Calculated properties

ordered Hf0.5Zr0.5N (P-6m2, No. 187) by RPBE -> E_form -1.5 eV per atom
CSiSnTa (P3m1, No. 156) by DFT (r2SCAN) (remark: doubtful: it includes the strain energy of another functional's geometry) -> E_form 0.6 eV per atom
ordered PbZr0.5Ti0.5O3 (Imm2, No. 44) by SevenNet-l3i5+D3(BJ) (machine-learned potential) -> E_form -2.4 eV per atom
Hg3Mn (P4/mmm, No. 123) by PET-OMat-S (machine-learned potential) -> E_form 0.3 eV per atom
ordered PbS0.25Se0.75 (Imma, No. 74) by DFT-LDA -> E_form -0.6 eV per atom
Al2LaO6Y (I-42m, No. 121) by DFT (PBE) (remark: doubtful: it includes the strain energy of another functional's geometry) -> E_form -3.2 eV per atom
Al2CTe (R3m, No. 160) by RPBE+D3 (remark: doubtful: it includes the strain energy of another functional's geometry) -> E_form 0.0 eV per atom
Ni2O8Se3 (C2/c, No. 15) by PBE+U -> E_form -1.3 eV per atom